Simulation summary

Compound & Symmetry & Case & Theory & Remark & Result \\
\hline
unterminated α-Al2O3(0001) & - & one impact of a neutral 50 eV Ar atom, incident along the normal, aimed at a point 0.1 Å from the highest Al atom, on a line that passes 0.10 Å from Al at the top and 1.61 Å from O 0.1 Å below the top, slab at 0 K, depths below the host's highest atom, negative above it & r2SCAN molecular dynamics & one trajectory, not a mean & instantaneous penetration depth of the projectile at 0.8 fs -3.87 Å; instantaneous penetration depth of the projectile at 5 fs -3.22 Å; instantaneous penetration depth of the projectile at 9.2 fs -2.57 Å; instantaneous penetration depth of the projectile at 13.4 fs -1.92 Å; instantaneous penetration depth of the projectile at 18.5 fs -1.22 Å; instantaneous penetration depth of the projectile at 19.4 fs -1.14 Å \\
amorphous indium-gallium oxide (2:1 In:Ga) & - & O atom (bonded to 1 In and 3 Ga; to 1 In and 2 Ga without the defect; 3.24 Å from the defect) at an O vacancy holding one H (charge -1; as H on metal; the missing O was bonded to 2 In and 1 Ga; nearest metals Ga at 1.5 Å, In at 2.0 Å, In at 2.6 Å, In at 3.2 Å and Ga at 3.2 Å) & DFT-r2SCAN & such values missed their lab check; a learned potential made the glass; it may ionize in a larger cell; metals trap two of the electrons, and in HSE06 such forms are almost never as stable as charge +1 & electric quadrupole coupling constant C_Q of the O-17 nucleus 3.34 MHz; EFG asymmetry parameter η 0.28 \\
SiH3 adsorbed on Mo(321) already carrying 5.4 Si adatoms per square nanometre & - & slab cell with a surface area of 1.11 nm² & RPBE//rev-vdW-DF2 & the same calculation in rev-vdW-DF2 missed its lab check on clean surfaces; an adsorbed state may be short-lived & formation energy with SiH4(g) and H2(g) as reference states -1.29 eV; E_ads − E_ads(clean surface), positive if weaker 0.60 eV \\
a-La2Si2O7 & - & one Ar atom, most stable site in a single supercell, center 2.89 Å from the nearest unperturbed host atom, shortest guest–host distance d(Ar–O) = 2.99 Å & PBE0-D3(BJ) on r2SCAN+rVV10 geometries & not checked against measurements; a learned potential made the glass & insertion energy (from the gas phase, negative when bound) -0.06 eV \\
a-SrTiO3 & - & reaction Ti-O + HF → Ti-F + H-O of one molecule with one Ti-O bond, typical-bond average, N = 3 & PBE0-D3(BJ) on r2SCAN+rVV10 geometries & the same calculation in r2SCAN+rVV10 missed its lab check on reaction energies; a learned potential made the glass; the search is unsure in glasses with a metal; many such bonds gave no path; at some sites the attacked bond doesn't fully break & reaction energy relative to the gas-phase molecule and the pristine glass (negative = exothermic) -0.94 eV \\
monoclinic ZrO2 & #14 & (Si(Zr) + Nb(Zr)) complex, charge -1, spin 1, about C1 symmetry, nucleus: Si with 4 O at 1.65 to 1.69 Å, part of the defect, 3.6 Å from the atom with the most spin & DFT-HSE06 & the isotropic part lacks core polarization & ²⁹Si A-tensor principal component of least magnitude -8.40 MHz; ²⁹Si A-tensor principal component of second-largest magnitude -8.90 MHz; ²⁹Si HF tensor principal value A_ii (largest in magnitude) -10.3 MHz \\
clean In2O3(111) (bixbyite, space group Ia-3) & - & surface In atom (bonded to 5 O, and to F of the adsorbate; 0.8 Å below the adsorbate-free surface's top heavy atom; one of 2 alike) beside reacted F2 (split into 2 × F (on In)), 0.56 nm⁻² coverage & r2SCAN+rVV10 & other products may be lower & distance from In to its nearest bonded O neighbour 2.12 Å; longest In-O bond distance 2.25 Å; length of the In-F bond to the adsorbed species 2.38 Å \\
bare (11-20) face of 4H-SiC & - & C atom (in C2H3O2; bonded to 2 O and C, and to C of the surface) of reacted acetic acid (split into C2H3O2 (on C and Si) and H (on C)), 0.93 nm⁻² coverage & PBEsol ΔSCF on r2SCAN+rVV10 geometries & other products may be lower & C 1s core-level binding energy (CLBE, from the surface's pre-adsorption vacuum level, aligned to one measured peak) 293.41 eV; ΔBE(C 1s) vs. the substrate peak 5.31 eV \\
amorphous In-Ga-Zn oxide (In:Ga:Zn = 1:4:1) & - & In atom (with a share of the trapped electrons; neighbours O at 2.15, 2.16, 2.23 and 2.32 Å; nearest metal Ga at 2.97 Å; 1.83 Å from the defect) at an O vacancy (charge 0; the missing O was bonded to 1 In and 2 Ga; nearest metals Ga at 1.8 Å, In at 1.8 Å, Ga at 2.6 Å, Ga at 3.3 Å and Ga at 3.3 Å) & DFT-r2SCAN & not checked against measurements; a learned potential made the glass; with the core hole its sign may differ & In 1s BE shift (initial state only) vs. mean In BE of the defect-free film 0.07 eV; In 1s BE shift (initial state only, same atom, defective minus pristine) 0.11 eV \\
wurtzite GaN & P63mc & As on N's site next to P on N's site, charge +1, spin 1/2, about C1 symmetry, nucleus: Ga with 3 N at 1.92 to 1.93 Å and 1 As at 2.29 Å, 2.29 Å from the atom with the most spin, the lower in isotropic coupling's size of 2 such & PBEsol on HSE06 geometries & the isotropic part lacks core polarization & A_iso(⁶⁹Ga) -22.0 MHz; dipolar hyperfine coupling T(⁶⁹Ga) (A∥ = A_iso + 2T) -1.07 MHz \\
rutile GeO2 & #136 & Nb(Ge) defect & DFT-r2SCAN & the spin is unsure & N_unpaired (q = +1) 0.0; N_unpaired (q = 0) 1 \\
clean Ge(100)-p(2×2) buckled-dimer surface after addition of 3.1 HCl per nm² & - & recoil ejection of Cl from the surface, Cl knocked outward at 0° to the surface normal, no atom higher, 1 Cl-Ge bond to the substrate, 1.28 nm² supercell at 0 K & DFT-r2SCAN & Bader's method divides the host's own bonds unreliably & pre-recoil average Bader net charge of the germanium atoms bonded to it 0.45 e \\
aqueous-phase reaction between HF and GeF2(OH)(GeH3) forming GeH4 and GeF3(OH) & - & in pure water, 1 M undissociated molecules, continuum solvation only & DLPNO-CCSD(T)/CBS//B3LYP-D4 plus ωB97M-V/SMD solvation & checked against only a few measurements; the continuum hydrates HF too weakly & ΔG at 25 °C 13.0 kJ mol⁻¹ \\
SnS2-supported HfSSe layer (Se-Hf-S bottom to top) in AbC AbC registry & - & sites labeled bottom to top, uppercase for anions and lowercase for cations, strained to the same lattice parameter & optB86b-vdW & not checked against measurements & energy of the valence band top measured from the vacuum level above -5.884 eV; conduction band minimum relative to the top vacuum level -5.362 eV \\
SiO2 film on the Si(110) substrate & - & Si atom (bonded to 1 O at 1.62 Å and 3 Si at 2.32 to 2.34 Å; bonded to the added O; 3.2 Å into the Si from the interface) at interstitial O (charge 0; 2.0 Å into the Si from the interface) in a stack & r2SCAN ΔSCF on HSE06 geometries & atoms' shifts narrowly missed their lab check; one small model of the interface; the frozen core made Si's shifts 12% too large in test molecules & BE(Si 2p) − mean BE(Si 2p inside defect-free Si) 0.72 eV \\
RuAl & #221 & random distribution of Sn on the Al sublattice, 25.0 defects per 100 lattice sites, i.e. 50% of the Al sublattice & DFT-PBEsol & - & root mean square deviation (RMSD) of atomic positions from the lattice sites 0.06 Å; greatest principal strain in any simulation cell with respect to the perfect crystal of equal volume, uncertain by ≤2 points 0.2 % \\
hydroxyl-terminated wurtzite ZnO(0001) with bridging OH at a surface density of 5.6 nm⁻² & - & Si atom (in H8NSi3; bonded to 4 H and N) of reacted trisilylamine (split into H8NSi3 (on O and Zn) and H (on Zn)), 0.92 nm⁻² coverage & PBEsol ΔSCF on r2SCAN+rVV10 geometries & not checked against measurements; the slab has an unscreened polarization field; other products may be lower & ΔE_B(Si 2p3/2) relative to gaseous SiH3(NSi2H6) (reference Si bound to 3 H and N) -3.13 eV \\
aqueous-phase Si–N bond cleavage by H2O in the silicon nitride model cluster Si(NH2)3-NH2 & - & in water alone, 1 additional explicit solvent water, associative mechanism & B3LYP-D4/C-PCM & this method missed its lab check; ωB97M-V's Si-N barriers are far below those from measured etch rates & free-energy increase ΔG at 25 °C between the two states identified by ωB97M-V as setting the barrier 92.4 kJ mol⁻¹ \\
single adatom of Ti at a step of type A (square microfacet) on Hf(0001) & - & - & transition-state theory on r2SCAN+rVV10 with PBEsol's prefactor & this method missed its lab check on barriers; the slab's magnetism may be an artefact; the prefactor is assumed, and may be tenfold off & push-out rate per path for descending the step at 25 °C 0.023 s⁻¹; push-out rate per path for descending the step at 100 °C 14 s⁻¹; push-out rate per path for descending the step at 250 °C 22000 s⁻¹; push-out rate per path for descending the step at 400 °C 1.3e+06 s⁻¹ \\
fluorinated β-Ga2O3(010), 2.9/nm² terminal F and 8.7/nm² bridging F & - & Hf atom (in Cl3Hf; bonded to 3 Cl, and to 3 F of the surface) of reacted HfCl4 (split into Cl3Hf (on F and Ga) and Cl (on Ga)), 0.73 nm⁻² coverage & r2SCAN ΔSCF on r2SCAN+rVV10 geometries & its lab check passed, but had no case like this; the surface is metastable, as it has a lower form; its calibration, in a metal, may not carry over; other products may be lower; less sure for a transition metal in a compound & Hf 4f7/2 core-level binding energy (CLBE, from the surface's pre-adsorption vacuum level, aligned to one measured peak) 24.25 eV \\
MgZnO2 & #26 & S(O) defect, ordered alloy, lattice site 2a, coordination shell Mg ×2, Zn ×2 at avg. 1.98 Å & DFT-r2SCAN & this charge state isn't settled & net atomic charge of S from Bader analysis, defect charge state +3 0.14 e \\
the reaction CHC* → CH* + C* on Al-terminated NiAl(100) & - & - & r2SCAN+rVV10//rev-vdW-DF2 & the same calculation in rev-vdW-DF2 missed its lab check & energy barrier for the surface reaction from the adsorbed initial state 1.56 eV \\
splitting of C2H5* into CH3* and CH2* on the Ni2Al3(10-11) surface with aluminum as the outermost layer & - & - & r2SCAN+rVV10//rev-vdW-DF2 & the same calculation in rev-vdW-DF2 missed its lab check & energy barrier for the surface reaction from the adsorbed initial state 2.04 eV \\
Ce:ZrO2 in the antipolar Pbca phase, 12.5 cation% Ce & - & epitaxially strained to the (111) plane of the polar phase at 0% biaxial strain, in its own lowest-energy orientation, single Zr28Ce4O64 SQS & HSE06 on r2SCAN+rVV10 geometries & not checked against measurements & energy relative to the polar o-phase (Pca2_1) film 3.4 meV per formula unit \\
RhAl & Pm-3m & V migration by the vacancy mechanism, on Al's site, paired with a vacancy of Al & RPBE on r2SCAN geometries & not checked against measurements & impurity–vacancy binding energy (positive if attractive) 0.01 eV \\
non-crystalline InGaZnO4 formed by cooling at 270 kelvin per picosecond & - & O atom (neighbours Ga at 1.84 Å (which has 4 O), Zn at 1.94 Å (4 O), Zn at 1.97 Å (4 O), In at 2.52 Å (6 O)), pristine, quenched model 5, 1 eV broadening, energies calibrated against the measured ZnO peak & r2SCAN with half a core hole & not checked against measurements; a learned potential made the glass & maximum cross-section σ_max of the 1st of 3 O K-edge absorption peaks 1.42 Mb; σ_peak (O K-edge, 2nd of 3 peaks) 1.02 Mb; O K-edge XAS peak height (absolute cross section, 3rd of 3 peaks) 0.46 Mb \\
polar orthorhombic (Pca21) ZrO2 with Ca on 6.25% of the cation sites and Nb on 12.5% of the cation sites & - & stress-free, one quasi-random Zr26Nb4Ca2O64 cell, single domain, axis 1 the long one and 3 along the polarization as counted from fluorite & DFT-r2SCAN & not checked against measurements & elastic constant C44 76 GPa; elastic constant C55 69 GPa; elastic constant C66 105 GPa \\
beta-Si3N4 & #176 & Tc(Si) defect, spin state with total moment 3 μB for defect charge -4 and 2 μB for defect charge -5 & DFT-HSE06 & one charge is never the lowest (negative U); an unsure charge correction; such values missed their lab check & full width at half maximum of the emission band at 0 K for hole capture at charge -5 0.49 eV \\
Pt(111) (clean surface) & - & Mo atom (in Cl3MoO; bonded to O and 3 Cl, and to Pt of the surface) of the adsorbed product of the step MoOCl4 → MoOCl3* + Cl*, 0.94 nm⁻² coverage & r2SCAN+rVV10 & the program warned about the relaxation's electronic state; the product may have lower forms & internuclear distance of the molybdenum-oxygen bond 1.66 Å; distance from Mo to its nearest bonded Cl neighbour 2.29 Å; longest Mo-Cl bond distance 2.45 Å; adsorbate–substrate bond distance d(Mo–Pt) 2.51 Å; z coordinate relative to the highest non-hydrogen atom of the slab without adsorbate 2.6 Å \\
fluorine incorporated in place of oxygen in an amorphous In-Zn-O network (In-to-Zn ratio of 1 to 5) & - & O site originally coordinated by four Zn atoms at 1.93, 1.99, 2.04 and 2.07 Å & HSE06 (relaxed in HSE06) & a learned potential made the glass; not checked against measurements; one site in one model & ΔE_rxn of O vacancy filling (½F2 reference, charge 0 → +1, E_F = E_C, negative when favored) -5.44 eV; ΔE_rxn of O vacancy filling (½F2 reference, charge +2 → +1, E_F = E_C, negative when favored) -4.60 eV \\
h-BN & P63/mmc & C on B's site next to a vacancy of B, at the measured lattice, charge -2 & DFT-r2SCAN & such values missed their lab check & initial-state chemical shift of the nitrogen 1s binding energy for one atom 3.1 Å from the centre of the defect, referenced to the perfect lattice -0.74 eV; initial-state chemical shift of the nitrogen 1s binding energy for one atom 3.5 Å from the centre of the defect, referenced to the perfect lattice -1.57 eV; initial-state chemical shift of the nitrogen 1s binding energy for one atom 3.6 Å from the centre of the defect, referenced to the perfect lattice -2.17 eV; initial-state N 1s BE shift vs. pristine bulk (one atom at 3.8 Å from the defect center, lower-valued of 2 distinct environments there) -2.19 eV; initial-state N 1s core-level binding energy shift relative to the pristine crystal for an atom 3.8 Å from the defect center (higher value of 2 inequivalent site types at that distance) -0.34 eV \\
oxygen-vacancy–nitrogen complex near the interface of amorphous-HfO2-capped monolayer WS2 & - & 1.1 Å from interface 1 on the amorphous HfO2 side & r2SCAN+rVV10 & one site in one model; the defect moves or rebonds away from this site; a lower structure may be missing; not checked against measurements & ΔE of passivation with a N2 molecular reference at E_F = E_midgap(1L WS2), negative = exothermic 2.09 eV; passivation reaction energy (negative if exothermic) from NH3, releasing 3/2 H2 (Fermi level at mid-gap of monolayer WS2) 3.08 eV \\